Simulation summary

1. HfFeGa$_{2}$ (Cmcm, orthorhombic): SevenNet-0 (machine-learned potential) bulk modulus 112 GPa
2. Mg$_{2}$TiAl (P4/mmm, tetragonal): PBEsol bulk modulus 73 GPa
3. CdHg2Zn2Te5 (R3m): SevenNet-l3i5 (machine-learned potential) bulk modulus 36 GPa
4. Mo$_{8}$Ru (I4/mmm, tetragonal): SevenNet-0 (machine-learned potential) bulk modulus 257 GPa
5. Nb$_{3}$Cr$_{8}$Zn (P3m1, trigonal): PET-OMat-S (machine-learned potential) bulk modulus 199 GPa
6. Ag$_{2}$CoSnS$_{4}$ (I$\bar{4}$, tetragonal): PBEsol bulk modulus 69 GPa
7. ScPt$_{2}$Ga (Cmcm, orthorhombic): MACE-MPA-0 (machine-learned potential) bulk modulus 142 GPa
8. Au$_{2}$Ag$_{2}$In (C2/c, monoclinic): PET-OMat-S (machine-learned potential) bulk modulus 93 GPa
9. YSb$_{2}$O$_{4}$Cl (P4/mmm, tetragonal): PBEsol bulk modulus 87 GPa
10. CaPtAl$_{4}$Ge$_{2}$ (R$\bar{3}$m, rhombohedral): PET-OMat-S (machine-learned potential) bulk modulus 67 GPa
11. MgPd$_{2}$Ga (Fm$\bar{3}$m, cubic): PBEsol bulk modulus 137 GPa
12. MgCd$_{5}$S$_{4}$Te$_{2}$ (P3m1, trigonal): PBEsol bulk modulus 52 GPa